DFT results

Ir4PtAl5 (space group P4/mmm) | DFT (PBEsol) (remark: without LO-TO splitting) | highest-frequency Γ mode without LO–TO splitting 436 cm-1
HP3-silicon disulfide | r2SCAN meta-GGA | single-crystal elastic constant C44 36.88 GPa | ν (Hill average) 0.207 | polycrystalline longitudinal elastic wave velocity vl 5.114 km s⁻¹ | shear sound speed (polycrystalline) 3.108 km s⁻¹ | Debye temperature (elastic) 363.4 K
SrRu2O6 (space group P-31m), +0.8% biaxial strain in the (10-10) plane | DFT (PBEsol) | volume 13.5 Å^3/atom
orthorhombic strontium carbonate (SrCO₃) (space group Imm2, #44) | RPA@r2SCAN | E_f -2.40 eV/atom; vs experiment: SrCO3 (strontianite, Pnma): formation enthalpy -291.4 kcal/mol
tetragonal RbNaLi₂S₂ (space group P4mm, #99) | TASK | directionally averaged hole effective mass (harmonic mean) 1.274 m_e
trigonal LaHfSbO₆ (space group P312, #149) | DFT (PBEsol) | single-crystal elastic constant C33 148.8 GPa | single-crystal elastic constant C44 57.09 GPa | ν (Hill average) 0.323 | polycrystalline longitudinal elastic wave velocity vl 5.498 km s⁻¹ | shear sound speed (polycrystalline) 2.814 km s⁻¹ | Debye temperature (elastic) 386.8 K
Li2YO6I (space group R-3), at 8 GPa | M05 | computed minimum direct band gap 6.567 eV
monoclinic Hf₂ZrTi₃N₆ (space group C2/m, #12), -1.6% uniaxial deformation along [100] | HSE03+SOC | volume 10.5 Å^3/atom
orthorhombic Ca₂Al₃ (space group Immm, #71) | DFT (PBEsol) (remark: without LO-TO splitting) | highest-frequency Γ mode without LO–TO splitting 354 cm-1
Sb4TeSe5 (space group Cm) | rVV10 (remark: without LO-TO splitting) | highest-frequency Γ mode without LO–TO splitting 186 cm-1
cubic Ba₂SnSbO₆ (space group Fm3̄m, #225) | r2SCAN meta-GGA | DOS near EF (about ±0.2 eV) 0.082 states/eV per atom
rhombohedral Mg₂Hg₂ZnS₅ (space group R3m, #160), biaxially strained by -2.25% in the (112̄0) plane | MACE-MPA-0 (machine-learned potential) (remark: without LO-TO splitting) | highest-frequency Γ mode without LO–TO splitting 365 cm-1
orthorhombic MgZnGeO₄ (space group Imma, #74) | SevenNet-l3i5 (machine-learned potential) | E_f -1.91 eV/atom
cubic Sr₃FeO (space group Pm3̄m, #221) | DFT (PBEsol) | volume 25.7 Å^3/atom
Cs2GeCl5I (space group I4mm), -0.75% biaxial strain in the (110) plane | r2SCAN meta-GGA (remark: without LO-TO splitting) | highest-frequency Γ mode without LO–TO splitting 298 cm-1
orthorhombic Hf₂SnGeO₈ (space group Cmmm, #65) | DFT (PBEsol) (remark: without LO-TO splitting) | highest-frequency Γ mode without LO–TO splitting 781 cm-1